Simulation summary

* MgO: MgO with 2 B, 1 C and 2 O added, and 2 Mg removed, structure b90fb1: PBEsol E_rel (start = 0) -11.89 eV